the gas-phase dissociative ionization e⁻ + BeF → Be + F⁺ + 2 e⁻ | PBE0-D3(BJ)//ωB97X-D3(BJ) (remark: not checked against measurements) | 0 K thermochemical threshold energy 23.30 eV
gas-phase ion-pair dissociation e⁻ + SnCl(OH) → Sn(OH)⁺ + Cl⁻ + e⁻ | B2GP-PLYP-D3(BJ)//ωB97X-D3(BJ) (remark: not checked against measurements) | 0 K thermochemical threshold energy 7.28 eV
gas-phase dissociative ionization e⁻ + GaMe3(OMe2) → GaMe3⁺ + Me2O + 2 e⁻ | PBE0-D3(BJ)//ωB97X-D3(BJ) (remark: not checked against measurements) | 0 K thermochemical threshold energy 8.91 eV
gas-phase dissociative electron attachment e⁻ + HfCp(OH)2 → Hf(OH)2⁻ + Cp | r2SCAN-D4//ωB97X-D3(BJ) (remark: not checked against measurements) | 0 K thermochemical threshold energy 4.09 eV
the gas-phase dissociative ionization e⁻ + BFI → BI⁺ + F + 2 e⁻ | B2GP-PLYP-D3(BJ)//ωB97X-D3(BJ) (remark: not checked against measurements) | 0 K thermochemical threshold energy 14.77 eV
gas-phase dissociative ionization e⁻ + Hf(NEt2)4 → Hf(NEt2)3⁺ (rearranged) + NEt2 + 2 e⁻ | r2SCAN-D4//ωB97X-D3(BJ) (remark: not checked against measurements) | 0 K thermochemical threshold energy 8.40 eV
the gas-phase dissociative ionization e⁻ + BCl2(SMe) → BCl2⁺ + SMe + 2 e⁻ | B2GP-PLYP-D3(BJ)//ωB97X-D3(BJ) (remark: not checked against measurements) | 0 K thermochemical threshold energy 11.69 eV
gas-phase ion-pair formation e⁻ + BF3(OMe2) → BF3⁻ + Me2O⁺ + e⁻ | PBE0-D3(BJ)//ωB97X-D3(BJ) (remark: not checked against measurements) | 0 K thermochemical threshold energy 10.57 eV
loss of I⁻ from CHClI on gas-phase electron attachment to leave neutral CHCl | ωB97M-V//ωB97X-D3(BJ) (remark: not checked against measurements; a ground state's spin is unsure) | 0 K thermochemical threshold energy -0.68 eV
gas-phase dissociative electron attachment e⁻ + MoCp2(OH) → MoCp2 + OH⁻ | ωB97M-V//ωB97X-D3(BJ) (remark: not checked against measurements) | 0 K thermochemical threshold energy 1.43 eV
the gas-phase dissociative electron attachment e⁻ + TaO2I → TaO2 + I⁻ | PBE0-D3(BJ)//ωB97X-D3(BJ) (remark: not checked against measurements) | 0 K thermochemical threshold energy 0.21 eV
gas-phase dissociative ionization e⁻ + SeH(OMe) → SeH + OCH3⁺ (rearranged) + 2 e⁻ | PBE0-D3(BJ)//ωB97X-D3(BJ) (remark: not checked against measurements) | 0 K thermochemical threshold energy 9.38 eV